Computed values

* a shorted capacitor of wurtzite Al0.75Y0.25N (0001) between B-ended ZrB2(0001) electrodes, 8 cation planes thick, ordered alloy with zigzag chains of the rarer cation, AlB2-type ZrB2 strained to fit the film, abrupt single-domain model: PBEsol on r2SCAN+rVV10 geometries (remark: not checked against measurements; the electrode is strained by up to 5.6%) E<sub>⊥</sub> in the film (normal to the film plane, negative if opposing P) 5.3 MV/cm
* a-SiO<sub>2</sub> (free OH areal density 1.4 nm⁻²), one impact of a neutral 25 eV Ne atom, impacting along the normal, in-plane distances 0.34 Å from O (0.6 Å below the top) and 1.46 Å from Si (1.2 Å below the top), at 0 K, when the force on the projectile peaks: r2SCAN molecular dynamics (remark: the total energy wasn't well conserved; one trajectory, not a mean; a learned potential made the glass) E<sub>kin</sub>,proj 6.64 eV
* amorphous Al<sub>2</sub>O<sub>3</sub> with 7.2 OH groups per square nanometer, reaction O-H* + WF6 → O-WF5* + HF (first ligand exchange), periodic surface cell, 1.11 nm²: rev-vdW-DF2//r2SCAN+rVV10 (remark: not checked against measurements; one patch of a glass that a learned potential made; other bonds change too) reactant adsorption energy (negative if bound) -1.00 eV, reaction energy with both reactants and products at infinite separation -0.64 eV, ΔE<sub>rxn</sub> from the separated reactants to the adsorbed products, prior to desorption -1.21 eV, desorption energy E<sub>des</sub> (gaseous product) 0.57 eV
* V2N in P-31m, Bi on V's site: PBEsol on r2SCAN geometries (remark: not checked against measurements) dissolution energy of Bi with elemental bulk Bi and V as reference states 6.51 eV
* initially bare Si(100), with buckled dimers (p(2×2)), after adsorbing 10.2 I per nm², reaction 1/2 I2(g) → I(surface), 1.18 nm² cell: RPA@PBEsol//r2SCAN+rVV10 (remark: r2SCAN+rVV10 missed its lab check on metals; a rebuilt layer, which a real surface needn't reach) mean energy of reaction for building up this coverage from zero -1.20 eV
* 3-atom In cluster on the β-Si<sub>3</sub>N<sub>4</sub>(10-10) surface with NH<sub>2</sub> and NH groups at 4.5 and 4.5 per nm², respectively, lowest-lying isomer found, unreacted with the support: r2SCAN+rVV10 (remark: this method missed its lab check; may include a change of the surface itself; the flat form isn't level) E<sub>detach</sub> (one atom to an isolated adatom) 1.22 eV
* glassy Ga<sub>2</sub>O<sub>3</sub>, Ga atom (bonded to 4 O; 3.34 Å from the defect) at an O vacancy holding two H (charge 0; as two H on metals; the missing O was bonded to 3 Ga; nearest metals Ga at 1.6 Å, Ga at 2.0 Å, Ga at 2.1 Å, Ga at 3.0 Å and Ga at 3.6 Å): r²SCAN (remark: such values missed their lab check; a learned potential made the glass) C_Q (e²qQ/h) of ⁷¹Ga -19.8 MHz, electric field gradient asymmetry parameter 0.71
* N on Si's site with added H near the interface of HfO2 on Si(001), 1.8 Å into the Si from interface 1, the upper (001) face of Si against HfO2: HISS (remark: one site in one model; one charge is only metastable; the passivant doesn't stay bonded at the defect; includes a wider rearrangement of the stack; its depth differs with its charge; the same calculation in HSE06 missed its lab check) E<sub>t</sub> − E<sub>v</sub> (+2/0), Si -1.59 eV, E<sub>t</sub> − E<sub>v</sub> (+1/0), Si -3.28 eV, E<sub>t</sub> − E<sub>v</sub> (0/-1), Si 2.63 eV
* B1-phase GaN with Be occupying 4.17% and Sn occupying 4.17% of cation sites, unstressed, disorder represented by a single Ga<sub>44</sub>Be<sub>2</sub>Sn<sub>2</sub>N<sub>48</sub> quasirandom cell: r2SCAN+rVV10 cell volume normalised by the number of cation sites 18.88 Å^3
* O vacancy in amorphous In-Ga-Sn-Zn oxide (In:Ga:Sn:Zn = 2:1:1:2), site average: r²SCAN (remark: a learned potential made the glass; probably too shallow; leaves out levels buried in the valence band, so may be too shallow; some of its traps are shallow in r2SCAN, and may ionise in a larger cell) ε<sub>def</sub> − E<sub>CBM</sub> (occupied Kohn-Sham level), q = 0 -0.57 eV
* aqueous-phase [Cr(C<sub>4</sub>H<sub>3</sub>O<sub>6</sub>)(H<sub>2</sub>O)<sub>3</sub>], octahedral, quartet, ligand bound by 1 alcohol O and 2 carboxyl O, protonated at alcohol O; ligand, in any protonation state: L-tartrate: ωB97M-V/SMD//B3LYP-D4 with 12 explicit outer waters total IAO charge on the outer water molecules 0.18 e
* cubic Y2O3 in Ia-3, Sb on Y's site, charge +1, spin 1/2, on the Y site with 6 O at a mean 2.28 Å, about C3 symmetry, nucleus: Sb with 6 O at 2.12 to 2.22 Å, part of the defect and with the most spin: DD-PBE0 on HSE06 geometries (remark: this charge is never the stable one; the isotropic part lacks core polarization) isotropic part of the ¹²¹Sb hyperfine tensor 15799 MHz, axial hyperfine parameter b of ¹²¹Sb (A∥ = A<sub>iso</sub> + 2b) 22.5 MHz
* monoclinic HfO<sub>2</sub> in No. 14, complex of a Hf vacancy defect and interstitial H, M<sub>tot</sub> = 1 μ_B at q = 0, M<sub>tot</sub> = 0 μ_B at q = -1: DD-r2SCAN (remark: such values missed their lab check) reorganization energy in charge state 0, from the optimized geometry of charge state -1 1.52 eV, S<sub>HR</sub> in charge state 0, from the geometry of charge state -1 44, effective vibrational energy ħΩ of the charge 0 state along the 0/-1 configuration coordinate 31 meV, reorganization energy in charge state -1, from the optimized geometry of charge state 0 1.64 eV, S<sub>HR</sub> in charge state -1, from the geometry of charge state 0 47, effective vibrational energy ħΩ of the charge -1 state along the 0/-1 configuration coordinate 31 meV
* N_O-F complex near the a-Al<sub>2</sub>O<sub>3</sub>/a-InGaZnO<sub>4</sub> interface, at a depth of 2.5 Å in amorphous InGaZnO<sub>4</sub> from interface 1: r²SCAN (remark: one site in one model; includes a wider rearrangement of the stack; an unsure charge correction; not checked against measurements) energy of reaction for passivation from HF with 1/2 H<sub>2</sub> given off, Fermi energy at midgap of amorphous InGaZnO<sub>4</sub> (negative = exothermic) 0.28 eV
* gaseous GeCl2(NEtMe), name: dichloro(ethylmethylamido)germanium: G0W0@ωB97X-D3(BJ)//ωB97X-D3(BJ) (remark: not checked against measurements) binding energy of occupied level 19, counted from the highest, with levels of like energy grouped 20.1 eV, binding energy of occupied level 20, counted from the highest, with levels of like energy grouped 22.3 eV, binding energy of occupied level 21, counted from the highest, with levels of like energy grouped 24.4 eV, binding energy of occupied level 22, counted from the highest, with levels of like energy grouped 24.5 eV, binding energy of occupied level 23, counted from the highest, with levels of like energy grouped 25.1 eV, binding energy of occupied level 24, counted from the highest, with levels of like energy grouped 28.3 eV
* wurtzite GaN, complex of an As dopant on a N site and a Mn dopant on a Ga site, charge +1, spin 3/2, about Cs symmetry, nucleus: Ga with 4 N at 1.94 to 1.99 Å, 3.19 Å from the atom with the most spin, mean of 2 alike: HSE (remark: the isotropic part lacks core polarization) ⁶⁹Ga A-tensor eigenvalue of least magnitude 12.5 MHz, gallium-69 hyperfine parameter along the principal axis of second-strongest coupling 13.2 MHz, gallium-69 hyperfine parameter along the principal axis of strongest coupling 14.8 MHz
* clean Si(001)-(2×1) surface, ε<sub>xx</sub> = ε<sub>yy</sub> = −1.5%, reaction Sn (second layer) + Si (top layer) → Sn (top layer) + Si (second layer) (direct exchange between the top two layers; the two bonded atoms swap places directly, with no adatom or vacancy to help), periodic surface cell, 2.29 nm²: RPBE//r2SCAN+rVV10 (remark: not checked against measurements; a bare dimer is flat rather than buckled in some state; a spin crossing wasn't calculated; a structure isn't fully relaxed; its electronic state is in doubt) forward activation energy, maximum minimum-to-transition-state rise 0.95 eV, back-reaction barrier (largest minimum-to-saddle climb) 1.49 eV
* V_O in amorphous In-Ga-Sn-O (In:Ga:Sn = 1:1:1 at. ratio), site average: HSE06 + transition-state theory with r2SCAN prefactors (remark: a learned potential made the glass; not checked against measurements) log₁₀ Γ<sub>v</sub> (Γ<sub>v</sub> in s⁻¹), minimum-barrier vacancy hop, charge +2, T = 100 °C 2.5, log₁₀ Γ<sub>v</sub> (Γ<sub>v</sub> in s⁻¹), minimum-barrier vacancy hop, charge +2, T = 250 °C 5.5, log₁₀ Γ<sub>v</sub> (Γ<sub>v</sub> in s⁻¹), minimum-barrier vacancy hop, charge +2, T = 400 °C 7.2
* otherwise bare GaP(110) surface, reaction C2H5* + H* → C2H6(g) (recombinative desorption) at two top atoms that face each other across a trough (Ga-C2H5 and P-H), slab area 1.25 nm² per cell: r2SCAN+rVV10 change in outward electric dipole moment per cell on forming the activated complex from the unreacted surface 0.13 e Å, outward dipole of the supercell after the reaction and removal of any gaseous by-product, minus that of the pre-reaction surface -0.09 e Å
* adsorbate-free Ir(111), band of the antisymmetric N-C stretch of CH3 bonded to N (mixed with the rock of CH3 bonded to N; the 2nd highest in wavenumber of 3 such; one mode per cell) at the reacting site after the step Ti(NMe2)4 → Ti(NMe2)3* + NMe2*, supercell cross-section 1.0 nm²: rev-vdW-DF2 (remark: not checked against measurements; the product may have lower forms) per-cell infrared absorption intensity for light polarized normal to the surface 0.4 km/mol
* orthorhombic (Pca2_1) Hf<sub>0.5</sub>Zr<sub>0.5</sub>O<sub>2</sub>(001) ferroelectric capacitor with W(110) electrodes at zero bias, 8 cation planes thick, ordered alloy, bcc W strained to the oxide's in-plane lattice, abrupt single-domain model, P relative to fluorite (cubic), top W electrode with its interface plane replaced by Ti, P toward the top interface: TASK on r2SCAN+rVV10 geometries (remark: not checked against measurements; a band edge is near the Fermi level in r2SCAN+rVV10, so carriers may spill into the film) E<sub>⊥</sub> in the film (normal to the film plane, negative if opposing P) -7.7 MV/cm
* the aqueous oxidation of the In-As bond of In(OH)2(H2O)-AsH2 (a cluster model of InAs) by H2O2 with H3O⁺, 3 further explicit waters, etchant at 1 mol/L, its parts already together, multistep oxidation: PBE0-D3(BJ)/SMD//B3LYP-D4 (remark: this method missed its lab check; the change with temperature is unreliable; B3LYP-D4 and ωB97M-V disagree, so the saddle may be misplaced; the metal has fewer neighbors than in many solids, so may react far more easily than its film; the metal may hold too few waters; ωB97M-V's barriers on metals are below measured ones) per-bond log10 TST rate (rate in s⁻¹) for 1 M preassociated etchant at T = 80 °C -0.1
* monoclinic ZrO<sub>2</sub>(-111) hydroxylated to 4.5 bridged OH groups/nm², F atom (bonded to N; one of 3 alike) of intact adsorbed NF3, θ = 0.75 nm⁻²: r2SCAN ΔSCF on r2SCAN+rVV10 geometries (remark: its lab check passed, but had no case like this; at best metastable, as a reacted form is lower; less sure, as electrons probably drifted into a level that the hole pulls down) F 1s core-level binding energy (CLBE, from the surface's pre-adsorption vacuum level, aligned to one measured peak) 693.26 eV
* the gas-phase protolysis SiH(N(CH3)2)3 + HCl → SiCl(N(CH3)2)3 + H2: PW6B95-D3(BJ)//ωB97X-D3(BJ) (remark: the same calculation in ωB97M-V missed its lab check on activation energies) singlet TS enthalpy relative to isolated reactants (T = 298 K) 100.3 kJ mol⁻¹
* gas-phase protolysis Cu(iPr-amd) + (CH3)2NNH2 → Cu(CH3N(CH3)NH) + HiPr-amd, HiPr-amd: N,N'-diisopropylacetamidine, iPr-amd: N,N'-diisopropylacetamidinate: ωB97M-V//ωB97X-D3(BJ) (remark: this method missed its lab check on transition metals' reaction enthalpies) enthalpy change of the reaction at 298 K 51.6 kJ mol⁻¹, reaction Gibbs energy Δ<sub>r</sub>G at 100 °C and 1 bar 47.5 kJ mol⁻¹, reaction Gibbs energy Δ<sub>r</sub>G at 200 °C and 1 bar 46.1 kJ mol⁻¹, reaction Gibbs energy Δ<sub>r</sub>G at 300 °C and 1 bar 44.7 kJ mol⁻¹, reaction Gibbs energy Δ<sub>r</sub>G at 400 °C and 1 bar 43.3 kJ mol⁻¹
* unterminated 4H-SiC(11-20) surface, Si atom (in SiH3; bonded to 3 H, and to C of the surface) of reacted SiH4 (split into SiH3 (on C) and H (on Si)), θ = 0.93 nm⁻²: r2SCAN ΔSCF on r2SCAN+rVV10 geometries (remark: not checked against measurements; other products may be lower) Si 2p3/2 binding energy shift relative to Si bonded to 4 H in gas-phase SiH<sub>4</sub> -0.60 eV, initial-state Si 2p3/2 chemical shift referenced to Si bonded to 4 H atoms in the free SiH<sub>4</sub> molecule 1.96 eV, screening contribution to the Si 2p3/2 binding energy shift with respect to Si bound to 4 H atoms in gaseous SiH<sub>4</sub> -2.56 eV
* Si-site As at the symmetric tilt grain boundary with (114) boundary plane and [1-10] tilt axis in C11b WSi<sub>2</sub>, one impurity atom per 0.82 nm²: r²SCAN (remark: not checked against measurements) Δ(2γ_int) per solute atom in the Rice-Wang model, solute in the as-cleaved position (negative = embrittling) -0.35 eV
* wz-CdS (P6_3mc) with 1.39% I substitution on the S sublattice, 2.8×10²⁰ cm⁻³, without spin-orbit coupling, r2SCAN+rVV10 cell size and shape kept as before doping, periodically spaced neutral dopants: r²SCAN (remark: not checked against measurements) height of the Fermi level above the conduction band bottom for rigid-band doping of the pure crystal to the same free-electron density 0.679 eV, Fermi-level DOS of the undoped crystal in the rigid-band approximation (RBA) at the same electron density n 8.2e+20 per eV per cm³
* wurtzite Al0.75Sc0.25N with Zn on 2.08% of the cation sites and Hf on 2.08% of the cation sites, stress-free, one quasi-random Al34Sc12HfZnN48 cell, uniform polarization reversal through the layered hexagonal structure: r2SCAN+rVV10 (remark: not checked against measurements) switching barrier E<sub>b</sub> 113.7 meV per formula unit, total energy change on polarization reversal with the dopant configuration frozen 6.7 meV per formula unit, spontaneous polarisation along c, taken as half the switched charge 115.6 μC/cm²
* zirconium carbide ZrC in No. 225, fully relaxed (001)[110] shear deformation: RPBE shear stress based on instantaneous area at a shear strain γ of 21% 24.8 GPa, shear stress based on instantaneous area at a shear strain γ of 24.5% 25.9 GPa, shear stress based on instantaneous area at a shear strain γ of 28% 25.8 GPa, shear stress based on instantaneous area at a shear strain γ of 31.5% 24.8 GPa
* a-In–Ga–Zn–O with cation ratio In:Ga:Zn = 1:3:6, H atom (neighbours Zn at 1.63 Å (which has 3 O), Zn at 1.72 Å (3 O); nearest O at 2.50 and 2.62 Å) at interstitial H (charge -1; as H on metal; nearest metals Zn at 1.6 Å, Zn at 1.7 Å, Zn at 2.8 Å, Zn at 2.8 Å and Ga at 2.9 Å): HSE06 on r2SCAN geometries (remark: such values missed their lab check, which had only other elements; a learned potential made the glass; usually not the lowest form at this charge; includes a lasting rearrangement of the glass) NQCC C_Q for ²H 0.057 MHz, electric field gradient asymmetry parameter 0.60
* an As dangling bond (backed by two Ga and one In) with added Cl near the interface of Al2O3 on In0.5Ga0.5As(110), 0.6 Å into the In0.5Ga0.5As from interface 1, the upper (110) face of In0.5Ga0.5As against Al2O3: HISS (remark: one site in one model; a lower structure may be missing; the passivant doesn't stay bonded at the defect; the defect moves or rebonds away from this site; its depth differs with its charge; the same calculation in HSE06 missed its lab check) ε(0/-1) − E<sub>VBM</sub>, In<sub>0.5</sub>Ga<sub>0.5</sub>As 0.21 eV, ε(-1/-2) − E<sub>VBM</sub>, In<sub>0.5</sub>Ga<sub>0.5</sub>As 0.48 eV